| formula | space group | method | result |
|---|---|---|---|
| BaNi2Ge2 | Pnma | DFT-r2SCAN | ρ 6.48 g/cm3; formation energy with respect to competing phases -32 meV per atom; cohesive energy (E_coh) 4.35 eV atom⁻¹; total DOS at the Fermi energy 0.34 per eV per atom |
| HfPd₅ | P6̄2m, hexagonal | linear response in PBEsol | electron-phonon coupling strength 0.10 |